Computed values

Within harmonic transition-state theory on RPBE//rev-vdW-DF2, the reaction SiH2I2* → SiHI2* + H* on Si-terminated Mo3Si(110) precovered with 3.7 N(CH3)2 per nm² (1.35 nm² cell) (remark: the layer rearranges into a higher form than its reference, and a lower one may exist; the search may have missed a lower arrangement of the layer; the reactant is unbound in this method, so this means little) is found to have a log10 of the forward rate constant in s⁻¹ (200 °C) of 9.4, a log10 of the forward rate constant in s⁻¹ (300 °C) of 10.1 and a log10 of the forward rate constant in s⁻¹ (400 °C) of 10.5. As on B's site next to As on B's site in cubic BAs (F-43m) (in its lowest form at each charge) was studied in HSE06 (remark: the spin is unsure; the pair may not be bound; not checked against measurements), where its transition level above valence band (+2/+1) equals 0.76 eV, its pressure coefficient of the transition level's height above the valence band (+2/+1) equals -8 meV/GPa and its pressure coefficient of the transition level's depth below the conduction band (+2/+1) equals 2 meV/GPa.